{"formula": "the aqueous cleavage of the Ga-O bond of Ga(OH)2(H2O)-OSn(OH)3 (a cluster model of an oxide of In, Ga, Zn or Sn, such as IGZO or ITO) by HF with H3O⁺", "case": "3 further explicit waters, etchant at 1 mol/L, its parts already together, a path on which the metal first binds the new group", "xc": "ωB97M-V/SMD//B3LYP-D4", "remark": "this method missed its lab check; includes the metal's uptake of water; the metal may hold too few waters; forms with a further bridge, which can be much lower, were left out", "ΔGRC relative to isolated reactants (T = 25 °C) [kJ mol⁻¹]": -51.4, "relative Gibbs energy of TS1 (Ga-F bond forming and H transfer, 25 °C, separated reactants taken as zero) [kJ mol⁻¹]": -37.0, "ΔG(separated reactants → intermediate) at 25 °C, with the bond still intact and a new ligand other than water on the metal [kJ mol⁻¹]": -88.0, "Gibbs energy of the Ga–O cleavage transition state (TS2) at 25 °C measured from the reactants at infinite separation [kJ mol⁻¹]": -60.9, "G(product complex) − G(separated reactants) at 25 °C [kJ mol⁻¹]": -71.8}
{"formula": "thermal atomic layer deposition of RhSi from RhCl3 and then SiH3Cl on the silicon-terminated RhSi(011) surface (MnP structure, b < a < c)", "case": "doses: 10 Pa for 2 s then 100 Pa for 10 s, with 5 s purges", "xc": "a mean-field microkinetic model on r²SCAN+rVV10//rev-vdW-DF2 (worse than guessing on published processes)", "remark": "this model missed its lab check; growth from the precursor alone may be false; some by-products' volatility is assumed; saturation is unsure, as dense layers rebuild the surface; a dose's limit may be the assumed depth at some temperatures", "ALD window lower temperature limit, 50–400 °C scan [°C]": 125, "upper temperature limit of the ALD window (scanned from 50 to 400 °C) [°C]": 250}
{"formula": "methylated a-SiO2 representing SiOCH, with surface densities of 2.8 nm⁻² for Si-CH3 and 1.4 nm⁻² for OH", "case": "reaction OH* + BuNH2 → C4H10N* + H2O (BuNH2 = butylamine), supercell area 1.45 nm², p_gas = 10 Pa", "xc": "transition-state theory on optB88-vdW//r²SCAN+rVV10", "remark": "not checked against measurements; one patch of a glass that a learned potential made; the slab may have a lower form", "Arrhenius activation energy for desorption of the gaseous product at 250 °C [eV]": 0.33, "log10 k_des (k_des in s⁻¹) for the gaseous product at 250 °C": 11.8}
{"formula": "dmap adsorbed on Al/Ni-terminated NiAl(110)", "case": "dmap: 1-dimethylamino-2-propoxide", "xc": "r²SCAN+rVV10//rev-vdW-DF2", "remark": "the same calculation in rev-vdW-DF2 missed its lab check", "formation energy referenced to gas-phase CH4, H2O, NH3 and H2 [eV]": 3.40}
{"formula": "a Si dangling bond (backed by two Ge and one Si) with N in place of the Si near the interface of HfO2/SiO2 on Si0.75Ge0.25(001) strained to Si", "case": "0.6 Å into the Si0.75Ge0.25 from interface 4, the lower (001) face of Si0.75Ge0.25 against SiO2", "xc": "HISS", "remark": "one site in one model; not checked against measurements", "passivation reaction energy (negative if exothermic) exchanging atoms with N2 molecules and Si (Fermi level at mid-gap of Si0.75Ge0.25) [eV]": -0.36}
{"formula": "dissociation of adsorbed HCl into adsorbed Cl and H on N/Ti-terminated TiN(100)", "xc": "RPBE//rev-vdW-DF2", "remark": "no saddle, as the path falls straight to the products; a reactant or product has no intact minimum", "highest energy on the proposed pathway, relative to the vapor-phase reactant [eV]": 0.10}
{"formula": "the reaction NH* + O* → OH* + N* on Si-terminated IrSi(011) (axes b < a < c)", "xc": "harmonic transition-state theory on r²SCAN+rVV10//rev-vdW-DF2", "remark": "the same calculation in rev-vdW-DF2 missed its lab check on barriers", "log₁₀(k1/s⁻¹), forward step, per site with θ = 1 for each adsorbed reactant, T = 200 °C": 11.7, "log₁₀(k1/s⁻¹), forward step, per site with θ = 1 for each adsorbed reactant, T = 300 °C": 11.9, "log₁₀(k1/s⁻¹), forward step, per site with θ = 1 for each adsorbed reactant, T = 400 °C": 12.1, "log10 of the reverse reaction rate per site in s⁻¹ at unit coverages and 300 °C": 9.0}
{"formula": "wurtzite AlN", "sg": "P63mc", "case": "H on N's site, neutral, H relaxed off the site, like an interstitial beside a vacancy, 1e20 defects/cm³, 300 K, relaxation-time approximation", "xc": "PBEsol (partly with r²SCAN force constants) + T-matrix and Boltzmann transport", "remark": "the same calculation in r2SCAN missed its lab check", "frequency below which phonons contribute 50% of κL [THz]": 3.3, "mean free path below which phonons carry 50% of the heat [nm]": 210}
{"formula": "vacancy-compensated Sc-doped Pca2₁ Hf0.5Zr0.5O2, Sc on 6.25% of cation sites and vacancies on 1.56% of O sites", "case": "(111) film with εxx = εyy = -1% in the film plane, one Hf15Zr15Sc2O63 SQS supercell, all polar units switched together via the tetragonal phase", "xc": "r2SCAN", "remark": "the same calculation in r2SCAN+rVV10 missed its lab check; real films switch at far lower fields", "intrinsic coercive field from max. dE/dP along the path, forward switching [MV/cm]": 12.3, "intrinsic coercive field for backward switching, from the steepest slope of the energy path [MV/cm]": 10.4}
{"formula": "the reaction Mo(CO)6(g) + 3 H2O2(g) → Mo(s) + 3 CO2(g) + 3 CO(g) + 3 H2O(g)", "xc": "rev-vdW-DF2", "remark": "this method missed its lab check, putting depositions too far uphill", "electronic energy change of the reaction, ΔE [eV]": -7.55, "free energy of reaction, ΔGr, at 200 °C and a partial pressure of 1 bar for each gas [eV]": -10.85, "free energy of reaction, ΔGr, at 300 °C and a partial pressure of 1 bar for each gas [eV]": -11.50, "free energy of reaction, ΔGr, at 400 °C and a partial pressure of 1 bar for each gas [eV]": -12.13}
{"formula": "(21-30)-plane 180° domain wall of wz-CdS", "case": "IDB* model, kink interval 2½ cells, step mechanism: kink motion", "xc": "HSE06 on r²SCAN+rVV10 geometries", "remark": "not checked against measurements; small changes of the gap are unreliable", "calculated band gap (of a single domain, on the supercell's k-mesh) [eV]": 2.2, "calculated band gap (with the walls, on the supercell's k-mesh) [eV]": 2.2, "valence-band offset relative to a single domain [eV]": 0.01, "change in conduction band minimum from the single-domain value [eV]": 0.03}
{"formula": "gaseous SiH3(vinyl)", "case": "name: vinylsilane", "xc": "CCSD(T)//ωB97X-D3(BJ)", "remark": "not checked against measurements", "VIE [eV]": 10.52, "adiabatic IP [eV]": 9.93}
{"formula": "non-polar orthorhombic (Pbcn) HfO2 with Te on 6.25% of the cation sites", "case": "stress-free, one quasi-random Hf30Te2O64 cell", "xc": "HSE06 on r²SCAN+rVV10 geometries", "remark": "not checked against measurements", "ΔE_HOMO relative to the polar Pca2_1 phase, aligned at the anions [eV]": 0.21, "CBM relative to the polar Pca21 phase's CBM, anion-aligned [eV]": 0.01}
{"formula": "monoclinic HfO2", "sg": "P21/c", "case": "Ni on Hf's site, net spin 2 μB at charge +2 and 1 μB at charge +1", "xc": "DD-r²SCAN", "remark": "the same atoms are lower as another defect; the host itself traps this carrier about as well", "transition level ε(2+/+) measured from the VBM [eV]": 0.81, "transition level ε(2+/+) measured down from the CBM [eV]": 5.77}
{"formula": "the reaction ScI3* + AlH2* → AlH2I* + ScI2* on Al/Sc-terminated Al3Sc(111)", "xc": "harmonic transition-state theory on optB88-vdW//rev-vdW-DF2", "remark": "the same calculation in rev-vdW-DF2 missed its lab check on barriers", "log₁₀(k1/s⁻¹), forward step, per site with θ = 1 for each adsorbed reactant, T = 200 °C": -1.8, "log₁₀(k1/s⁻¹), forward step, per site with θ = 1 for each adsorbed reactant, T = 300 °C": 0.7, "log₁₀(k1/s⁻¹), forward step, per site with θ = 1 for each adsorbed reactant, T = 400 °C": 2.4, "log10 of the reverse reaction rate per site in s⁻¹ at unit coverages and 300 °C": 10.4}
{"formula": "Si–O bond cleavage in Si(OH)2F-OSi(OH)3 (SiO2 cluster model) by HF with H3PO4 in aqueous solution", "case": "3 additional explicit water molecules, 1 M preassociated etchant, associative pathway", "xc": "ωB97M-V/C-PCM//B3LYP-D4", "remark": "this method missed its lab check", "ΔGRC relative to isolated reactants (T = 25 °C) [kJ mol⁻¹]": 32.4, "relative Gibbs energy of TS1 (Si-F bond forming and H transfer, 25 °C, separated reactants taken as zero) [kJ mol⁻¹]": 54.7, "ΔG of the first intermediate (adduct) vs. separated reactants at 25 °C [kJ mol⁻¹]": 39.9, "G(TS2) − G(separated reactants) for H transfer at 25 °C [kJ mol⁻¹]": 55.1, "Gibbs energy ΔG of the 2nd intermediate (addition complex) relative to the infinitely separated reactants at 25 °C [kJ mol⁻¹]": 51.2, "G(product complex) − G(separated reactants) at 25 °C [kJ mol⁻¹]": 12.8}
{"formula": "wurtzite GaN", "sg": "P63mc", "case": "Sb on Ga's site, neutral, 1e20 defects/cm³", "xc": "r²SCAN + T-matrix and Boltzmann transport", "remark": "this method missed its lab check", "mean phonon relaxation rate due to defect scattering at 1 THz [ns⁻¹]": 0.30, "mean phonon relaxation rate due to defect scattering at 1.5 THz [ns⁻¹]": 2.5, "mean phonon relaxation rate due to defect scattering at 2 THz [ns⁻¹]": 20, "mean phonon relaxation rate due to defect scattering at 3 THz [ns⁻¹]": 140, "mean phonon relaxation rate due to defect scattering at 4 THz [ns⁻¹]": 77, "mean phonon relaxation rate due to defect scattering at 6 THz [ns⁻¹]": 66}
{"formula": "amorphous InGaZnO4 of low density (4.75 g/cm³)", "case": "In atom (with a share of the trapped electrons; neighbours O at 2.10, 2.23, 2.31, 2.43 and 2.45 Å; nearest metal In at 2.81 Å; 2.02 Å from the defect) at an O vacancy (charge 0; the missing O was bonded to 3 In and 1 Ga; nearest metals In at 2.0 Å, Ga at 2.0 Å, In at 2.2 Å, In at 2.5 Å and Zn at 3.5 Å)", "xc": "LAK ΔSCF on r²SCAN geometries", "remark": "not checked against measurements; a learned potential made the glass", "EB(In 3d) − ⟨EB(In 3d, defect-free film)⟩ [eV]": -0.29}
{"formula": "BCl2 adsorbed on the Cu(111) surface", "xc": "rev-vdW-DF2", "Bader charge on the adsorbate (net) [e]": -0.25, "Δφ on adsorption at 0.9 nm² per adsorbate [eV]": 0.08, "highest unscaled harmonic adsorbate frequency ω_max [cm-1]": 695}
{"formula": "decomposition of surface-bound CCO to surface-bound C2 and oxygen adatom on Rh(211)", "xc": "r²SCAN+rVV10//rev-vdW-DF2", "remark": "not checked against measurements; the slab's lower magnetic state isn't used", "surface reaction energy ΔE, each adsorbate in its own cell [eV]": -0.02}
{"formula": "h-BN", "sg": "P63/mmc", "case": "interstitial H next to interstitial H, at the measured lattice, charge +1, spin 1/2, about Cs symmetry, nucleus: N with 3 B at 1.44 to 1.46 Å, 2.16 Å from the atom with the most spin, mean of 2 alike", "xc": "HSE06", "remark": "this charge is never the stable one", "principal component of A(¹⁴N) with the smallest absolute value [MHz]": 2.98, "¹⁴N HFC principal value Aii (second largest in magnitude) [MHz]": 3.48, "principal ¹⁴N hyperfine coupling constant of largest magnitude [MHz]": 27.6, "core-polarization correction to the ¹⁴N Fermi-contact hyperfine coupling [MHz]": -7.94}
{"formula": "beta-Si3N4", "sg": "P63/m", "case": "C on N's site next to interstitial O, charge +2, spin 1/2, on the N site with 3 Si at a mean 1.73 Å, about C1 symmetry, nucleus: O with 1 C at 1.38 Å and 2 Si at 1.78 to 1.81 Å, part of the defect, 1.38 Å from the atom with the most spin", "xc": "r²SCAN on HSE06 geometries", "quadrupolar coupling constant χ of oxygen-17 [MHz]": 9.13, "site spin magnetisation (Voronoi-cell integration) [electrons]": 0.048}
{"formula": "ScNi", "sg": "Pm-3m", "case": "r2SCAN structure", "xc": "LAK + Boltzmann transport with a constant mean free path", "remark": "not checked against measurements", "transverse ordinary magnetoresistance Δρ/ρ0 (three-axis mean, B × mean free path = 100 T·nm) [%]": 0.43, "transverse ordinary magnetoresistance Δρ/ρ0 (three-axis mean, B × mean free path = 1000 T·nm) [%]": 13, "longitudinal orbital magnetoresistance Δρ/ρ at Bℓ = 100 T nm, averaged over three axes [%]": 0.28, "longitudinal orbital magnetoresistance Δρ/ρ at Bℓ = 1000 T nm, averaged over three axes [%]": 8.1}
{"formula": "gaseous IrCl(PF3)⁻", "case": "anion of: chloro(trifluorophosphine)iridium", "xc": "ωB97M-V//ωB97X-D3(BJ)", "spin multiplicity of the ground state": 2}